Calculated properties

half-Heusler MgPtSn was studied in HSE12, where its calculated band-gap energy equals 0.00 eV.

Sc2C3N6 (space group #12) was studied in MS1, where its ΔH_f equals -0.70 eV per atom.

Within r2SCAN+D3(BJ)-ATM, GaNbO4 (space group C2/m) is found to have an orientationally averaged electronic relative permittivity ε_r,∞ of 4.213 and a mean long-wavelength refractive index of 2.053.

K2NiF4-type Ba2SnO4 (+3% uniaxial deformation along [100]) was studied in DD-r2SCANH, where its calculated smallest valence-to-conduction band gap at the same k-point equals 5.556 eV.